| compound | system | method | remark | result |
|---|---|---|---|---|
| reaction Al(CH3)(Cp)* → Al(CH3)* + (Cp)* on Al-terminated RuAl(100) | - | r2SCAN+rVV10//rev-vdW-DF2 | the same calculation in rev-vdW-DF2 missed its lab check | forward activation barrier from the adsorbed reactant 0.70 eV |
| scission of surface-bound CCHCHCCHC into surface-bound CHCCHCHC and a carbon adatom on Rh(111) | - | RPBE//rev-vdW-DF2 | - | forward activation barrier from the adsorbed reactant 1.16 eV |
| BH2OH* → BH2* + OH* on Ru(0001) | - | optB88-vdW//rev-vdW-DF2 | the same calculation in rev-vdW-DF2 missed its lab check | forward activation barrier from the adsorbed reactant 1.30 eV; transition-state energy relative to the gas-phase reactant -0.62 eV |
| dissociation of adsorbed CH2C into adsorbed CHC and H on the Co/Si-terminated CoSi(100) surface | - | optB88-vdW//rev-vdW-DF2 | the same calculation in rev-vdW-DF2 missed its lab check | forward activation barrier from the adsorbed reactant 0.92 eV |
| reaction SiH3OC(CH3)(CHC(CH3)(O))* → SiH2OC(CH3)(CHC(CH3)(O))* + H* on Sc/Si-terminated ScSi(010) (axes c < a < b) | - | optB88-vdW//rev-vdW-DF2 | the same calculation in rev-vdW-DF2 missed its lab check; the program warned about an electronic state; a lower, chelated state may have been missed; it probably has a faster way to split | forward activation barrier from the adsorbed reactant 0.41 eV |
| Al(N(CH3)2)Cl2* → Al(N(CH3)2)Cl* + Cl* on the Al/Ir-terminated IrAl(110) surface | - | RPBE//rev-vdW-DF2 | - | forward activation barrier from the adsorbed reactant 0.26 eV; transition-state energy relative to the gas-phase reactant -0.93 eV |
| CH3N(C)CHCHN(CH2)CH2* → CH2N(CH2)CHCH* + CH3NC* on Ni-terminated δ-Ni2Si(100) (b < a < c) | - | optB88-vdW//rev-vdW-DF2 | the same calculation in rev-vdW-DF2 missed its lab check | forward activation barrier from the adsorbed reactant 1.20 eV |
| surface reaction SiCl2I2_ads → SiClI2_ads + Cl_ads on tetragonal MoSi2(110) terminated by both Mo and Si atoms | - | RPBE//rev-vdW-DF2 | - | forward activation barrier from the adsorbed reactant 0.27 eV; transition-state energy relative to the gas-phase reactant -0.87 eV |
| CH3C* dissociation into CH3* and C* on the Al-terminated Al3Ti(110) surface | - | rev-vdW-DF2 | this method missed its lab check | forward activation barrier from the adsorbed reactant 1.78 eV |
| IrF4* → IrF3* + F* on Ir(111) | - | r2SCAN+rVV10//rev-vdW-DF2 | the same calculation in rev-vdW-DF2 missed its lab check | forward activation barrier from the adsorbed reactant 0.27 eV |
| Cl atom transfer from adsorbed SiBrCl3 to the Si-terminated Mo5Si3(110) surface, leaving SiBrCl2* | - | r2SCAN+rVV10//rev-vdW-DF2 | the same calculation in rev-vdW-DF2 missed its lab check | forward activation barrier from the adsorbed reactant 0.64 eV; transition-state energy relative to the gas-phase reactant 0.17 eV |
| CCHCHCHC* → CCHCCHC* + H* on Ni(111) | - | r2SCAN+rVV10//rev-vdW-DF2 | the same calculation in rev-vdW-DF2 missed its lab check | forward activation barrier from the adsorbed reactant 1.12 eV |
| SiCl2I* → SiCl2* + I* on the Si-terminated tetragonal WSi2(112) surface | - | r2SCAN+rVV10//rev-vdW-DF2 | the same calculation in rev-vdW-DF2 missed its lab check; the saddle has no imaginary mode on a rigid slab; the surface itself rearranges | forward activation barrier from the adsorbed reactant 0.13 eV |
| H atom transfer from adsorbed (CH3)3CNH to the Al-terminated Al3Ta(110) surface, leaving (CH3)3CN* | - | RPBE//rev-vdW-DF2 | - | forward activation barrier from the adsorbed reactant 1.30 eV |
| the reaction SiC* → C* + Si* on Si-terminated NbSi2(10-12) | - | RPBE//rev-vdW-DF2 | - | forward activation barrier from the adsorbed reactant 1.28 eV |
| the reaction AlH3F* → AlH2F* + H* on Al/Rh-terminated RhAl(110) | - | RPBE//rev-vdW-DF2 | - | forward activation barrier from the adsorbed reactant 0.07 eV |
| reaction cyclo[C(CCH2)CCHCHCH]* → cyclo[CCCHCHCH]* + CH2C* on Si-terminated NiSi2(111) | - | r2SCAN+rVV10//rev-vdW-DF2 | the same calculation in rev-vdW-DF2 missed its lab check | forward activation barrier from the adsorbed reactant 1.68 eV |
| reaction Zr(CH3)(Cp)* → Zr(CH3)* + (Cp)* on Si-terminated ZrSi2(021) (axes c < a < b) | - | RPBE//rev-vdW-DF2 | - | forward activation barrier from the adsorbed reactant 1.96 eV |
| the reaction CN* → C* + N* on Al/Ni-terminated NiAl(110) | - | RPBE//rev-vdW-DF2 | - | forward activation barrier from the adsorbed reactant 1.99 eV |
| reaction Me-amd* → CH3CNCH3* + CH3N* on Ni/Si-terminated NiSi(111) | Me-amd: N,N'-dimethylacetamidinate | rev-vdW-DF2 | this method missed its lab check | forward activation barrier from the adsorbed reactant 0.50 eV |
| the reaction CH2CCH* → CH2C* + CH* on N/Ti-terminated TiN(100) | - | RPBE//rev-vdW-DF2 | - | forward activation barrier from the adsorbed reactant 2.30 eV |
| reaction Ru(tmm)(CO)3* → Ru(CO)3* + tmm* on Ru/Si-terminated CsCl-type RuSi(110) | tmm: trimethylenemethane | RPBE//rev-vdW-DF2 | the saddle is mainly another motion than the bond's breaking; the reactant is unbound in this method, so this means little | forward activation barrier from the adsorbed reactant 2.22 eV |
| BN* → B* + N* on the Si-terminated IrSi(011) surface (b < a < c setting) | - | RPBE//rev-vdW-DF2 | - | forward activation barrier from the adsorbed reactant 2.70 eV |
| reaction Mo((CH3)3CN)2(N(CH3)2)* → Mo((CH3)3CN)(N(CH3)2)* + (CH3)3CN* on Mo(321) | - | optB88-vdW//rev-vdW-DF2 | the same calculation in rev-vdW-DF2 missed its lab check | forward activation barrier from the adsorbed reactant 0.53 eV |
| the reaction SiH3CH2CHCH2* → CH2CHCH2* + SiH3* on Si-terminated CoSi2(111) | - | rev-vdW-DF2 | this method missed its lab check | forward activation barrier from the adsorbed reactant 1.18 eV; transition-state energy relative to the gas-phase reactant 0.48 eV |
| C2H5_ad → CH3CH_ad + H_ad on Al-terminated γ-TiAl (110) | - | rev-vdW-DF2 | this method missed its lab check | forward activation barrier from the adsorbed reactant 0.71 eV |
| CH2C(CH2)OH* → CH2C(CH2)O* + H* on Cu(111) | - | RPBE//rev-vdW-DF2 | - | forward activation barrier from the adsorbed reactant 1.00 eV |
| CH3F* dissociation to CH3* + F* on Si-terminated PtSi(011) (cell axes ordered b < a < c) | - | rev-vdW-DF2 | this method missed its lab check | forward activation barrier from the adsorbed reactant 0.35 eV; transition-state energy relative to the gas-phase reactant 0.14 eV |
| Cl atom transfer from adsorbed SiCl2N(CH3)2 to the Si-terminated TaSi2(10-12) surface, leaving SiClN(CH3)2* | - | rev-vdW-DF2 | this method missed its lab check; the barrier may be far too high, as the path may not begin at the reactant's lowest pose | forward activation barrier from the adsorbed reactant 0.66 eV |
| the reaction NO* → N* + O* on Al/Co-terminated CoAl(110) | - | rev-vdW-DF2 | this method missed its lab check | forward activation barrier from the adsorbed reactant 0.33 eV |
| F atom transfer from adsorbed SiHF3 to the Si-terminated Mo3Si(110) surface, leaving SiHF2* | - | RPBE//rev-vdW-DF2 | - | forward activation barrier from the adsorbed reactant 0.69 eV; transition-state energy relative to the gas-phase reactant 0.56 eV |